r2SCAN gives the (110) face of AlAu3Mn2 (space group P4mm) (7.1 Å film) a near-Fermi-level density of states (DOS, window half-width ≈ 0.2 eV) of 0.343 states/eV per atom and a maximum atom-resolved spin moment of 4.360 μ_B.

vdW-DF3-opt1 predicts that the (010) face of Ti2Zr2C3 (space group C2/m) (8.1 Å film) has a near-Fermi-level density of states (DOS, window half-width ≈ 0.2 eV) of 0.699 states/eV per atom.